Simulation summary

With r2SCAN+rVV10, we obtain for rhombohedral Os3IrGaSi3 [No. 146] a compression modulus of 229 GPa.
Calculations on PbHf4Zr3O16 [P1] with r2SCAN meta-GGA yield a compression modulus of 191 GPa.
With r2SCAN meta-GGA, we obtain for Ti2Fe4SnSi [P4/mmm] a compression modulus of 190 GPa.
With r2SCAN meta-GGA, we obtain for RbTa22Nb4S4 [P4/mmm] a compression modulus of 105 GPa.
Calculations on monoclinic Sr3GeSi2O9 [No. 15] with r2SCAN+rVV10 yield a compression modulus of 80 GPa.
With r2SCAN+rVV10, we obtain for orthorhombic KLi9Ba17Sc9Si18 [No. 25] a compression modulus of 37 GPa.
Calculations on Bi2Mo3O12 [P21/c] with r2SCAN meta-GGA yield a compression modulus of 53 GPa.
With r2SCAN meta-GGA, we obtain for monoclinic CaLu2ZrS6 [No. 12] a compression modulus of 46 GPa.
With r2SCAN+rVV10, we obtain for ThTe2 [P-3m1] a compression modulus of 22 GPa.
With r2SCAN meta-GGA, we obtain for monoclinic Ni4VW3O16 [No. 3] a compression modulus of 180 GPa.
Calculations on TiMoSb [I4/mmm] with r2SCAN meta-GGA yield a compression modulus of 107 GPa.
With r2SCAN meta-GGA, we obtain for tetragonal V5FeNi2 [No. 115] a compression modulus of 191 GPa.
Calculations on tetragonal Li17Mg18Ni4 [No. 139] with DFT (PBEsol) yield a compression modulus of 28 GPa.
With r2SCAN+rVV10, we obtain for orthorhombic Ag2SiSe3 [No. 36] a compression modulus of 47 GPa.
Calculations on MgIr2 [P63/mmc] with r2SCAN meta-GGA yield a compression modulus of 217 GPa.
Calculations on tetragonal LiNd2I3 [No. 139] with r2SCAN meta-GGA yield a compression modulus of 21 GPa.